We ran r2SCAN+SOC on CaMgIn4S8 (R3m, rhombohedral) (remark: The undoped crystal's own electrons and holes change the coefficient by 10 μV/K or more up to 10¹⁸ per cm³ at 900 K, and the second set's often at heavier doping and lower temperature too. Those values hang on the gap, and on giving electrons and holes the same relaxation time. r2SCAN usually makes a gap too narrow. HSE06 gives these bands a gap of 1.52 eV) and found that its ratio of a-axis electrical conductivity to relaxation time at 600 K without doping is 0.00020 ×10¹⁸ per Ω m s, its ratio of a-axis electrical conductivity to relaxation time at 900 K without doping is 0.014 ×10¹⁸ per Ω m s, its intrinsic σ/τ along c at 600 K is 0.00022 ×10¹⁸ per Ω m s and its intrinsic σ/τ along c at 900 K is 0.016 ×10¹⁸ per Ω m s.

We ran HSE06+SOC on Cd2GeP4 (Pnma, orthorhombic) and found that its σ/τ (undoped, 600 K) is 3.7e-05 ×10¹⁸ per Ω m s and its σ/τ (undoped, 900 K) is 0.0042 ×10¹⁸ per Ω m s.

When gamma-germanium monoselenide (P63mc, hexagonal) is calculated with HSE06+SOC, the σ/τ (undoped, 300 K) is 0.072 ×10¹⁸ per Ω m s, the σ/τ (undoped, 600 K) is 1.2 ×10¹⁸ per Ω m s and the σ/τ (undoped, 900 K) is 3.9 ×10¹⁸ per Ω m s.

We ran r2SCAN+SOC on Li3As (trilithium arsenide) (P63/mmc, hexagonal) (remark: The undoped crystal's own electrons and holes change the coefficient by 10 μV/K or more up to 10¹⁸ per cm³ at 900 K, and the second set's often at heavier doping and lower temperature too. Those values hang on the gap, and on giving electrons and holes the same relaxation time. r2SCAN usually makes a gap too narrow. HSE06 gives these bands a gap of 1.08 eV) and found that its ratio of a-axis electrical conductivity to relaxation time at 600 K without doping is 0.00041 ×10¹⁸ per Ω m s, its ratio of a-axis electrical conductivity to relaxation time at 900 K without doping is 0.018 ×10¹⁸ per Ω m s, its intrinsic σ/τ along c at 600 K is 0.00043 ×10¹⁸ per Ω m s and its intrinsic σ/τ along c at 900 K is 0.019 ×10¹⁸ per Ω m s.